RbAu5 in P6/mmm by r2SCAN => volumetric mass density 13.48 g/cm^3, decomposition energy (negative if stable) -43 meV per atom, energy of cohesion 3.19 eV/atom, electronic DOS g(E_F) 0.22 per eV per atom
AlVAs2O6 in R3 by r2SCAN+rVV10 => volumetric mass density 4.20 g/cm^3, decomposition energy (negative if stable) 42 meV per atom, energy of cohesion 5.32 eV/atom
In2Po2O7 in Fd-3m by r2SCANh => high-frequency dielectric constant 5.91, lowest zone-center optical phonon frequency -112 cm⁻¹, highest zone-centre vibrational frequency including the LO shift 622 cm⁻¹
(201)-oriented NF3 surface in P2_13 by r2SCAN+rVV10 => surface formation energy 0.08 J/m2
BaLaGaTiO6 in F-43m by r2SCANh => calculated direct band gap 4.48 eV, bandgap calculated with spin–orbit coupling (SOC) 4.42 eV, volumetric mass density 6.71 g/cm^3, decomposition energy (negative if stable) 38 meV per atom
(110)-oriented ScMnCo4Al2 surface in I4_1/amd by r2SCAN => WF 4.32 eV
NaBaBr3 in Cmcm by r2SCAN => compression modulus 22 GPa
MgZnSe2 in P-4m2 by r2SCAN+rVV10 => r2SCAN-BTE κ_l ∥ a at 300 K 15.88 W m-1 K-1, BTE-calculated b-direction phonon thermal conductivity κ_ph at 300 K in r2SCAN 15.88 W m-1 K-1, r2SCAN BTE lattice thermal conductivity along c at 300 K 13.99 W m-1 K-1, phonon mean free path at which the normalized cumulative κ_L reaches 0.5 (BTE with r2SCAN, T = 300 K) 104.1 nm, isotopically pure average lattice thermal conductivity at 300 K (r2SCAN, BTE) 16.21 W m-1 K-1, four-phonon scattering rate of heat-carrying phonons normalized to their total rate at 300 K (Boltzmann equation, r2SCAN functional) 18.0 %
Ru16Ge7Si9 in R3, temperature: 600, bands: hse06 by Boltzmann transport at a constant relaxation time (r2SCAN's bands fitted to HSE06's, with spin-orbit coupling) => S (undoped, T = 600 K) 102 μV/K
Mn2AsTe in P-6m2 by r2SCAN => largest atom-resolved magnetic moment 4.04 μ_B, magnetisation μ_0M 0.00 T, abs(P(E_F)) 0.00 %, energetic preference for ferromagnetism over the lowest-lying alternative ordering -20 meV per magnetic atom
Ga(IO3)3 in P6_3 by HSE06+D3 => magnetization M 0.00 μ_B/atom
Sc4BeB3O2 in P-6m2 by r2SCAN => heat of formation -1.68 eV/atom
SrMgZnN2 in P3, gap: HSE06, wavelength: 193, period: 100, width: 27, height: 150 by r2SCAN with the gap of HSE06, with independent particles => n (film, λ = 193 nm) 2.19, film extinction coefficient at 193 nm 1.19
(110)-oriented HfNi3 surface in Pm-3m, no spin by r2SCAN => surface formation energy 2.54 J/m2
KNbSe2 in P6_3/mmc by r2SCAN+rVV10 => magnetization M 0.00 μ_B/atom
LiGa2TaN4 in Pc by r2SCAN => calculated direct band gap 3.73 eV
TlNbSe3 in P2_12_12_1 by r2SCAN+rVV10 => heat of formation -0.76 eV/atom
brannerite-type CdV2O6, gap: HSE06, wavelength: 193, period: 100, width: 30, height: 150 by r2SCAN with the gap of HSE06, with independent particles => n (film, λ = 193 nm) 2.19, film extinction coefficient at 193 nm 1.10
ZrNbSe2 in P-6m2 by r2SCAN => heat of formation -1.07 eV/atom
Mg2BeAl3 in P6_3/mmc by r2SCAN => mean atomic volume 16.7 Å³ per atom
FeCoBe2 in I4/mmm by r2SCAN, from the optical spectrum => plasma frequency ω_p of the free electrons 3.99 eV
CdZn2Sb3 in P2_1/c, temperature: 300 by r2SCAN => largest principal value of the r2SCAN BTE lattice thermal conductivity tensor at 300 K 1.90 W m-1 K-1, isotopically pure average lattice thermal conductivity at 300 K (r2SCAN, BTE) 1.61 W m-1 K-1, four-phonon scattering rate of heat-carrying phonons normalized to their total rate at 300 K (Boltzmann equation, r2SCAN functional) 11.8 %, phonon mean free path at which the normalized cumulative κ_L reaches 0.5 (BTE with r2SCAN, T = 300 K) 136.2 nm, r2SCAN-BTE κ_l ∥ a at 300 K 1.84 W m-1 K-1, BTE-calculated b-direction phonon thermal conductivity κ_ph at 300 K in r2SCAN 1.27 W m-1 K-1
VF2 in Pnma, temperature: 300 by r2SCAN+U (remark: without scattering by spins) => lattice thermal conductivity along the most conductive direction at 300 K (BTE, r2SCAN+U) 15.37 W m-1 K-1, average κ_L at 300 K without isotope scattering (r2SCAN+U, phonon BTE) 8.38 W m-1 K-1, a-axis lattice thermal conductivity κ_lat at 300 K (r2SCAN+U, phonon BTE) 5.92 W m-1 K-1, r2SCAN+U phonon thermal conductivity in the b direction at 300 K from the Boltzmann transport equation 3.84 W m-1 K-1, κ_L along c at 300 K (r2SCAN+U, phonon BTE) 15.37 W m-1 K-1
Ca2YS3 in P-3m1 by r2SCAN+rVV10, from the optical spectrum => plasma frequency ω_p of the free electrons 3.46 eV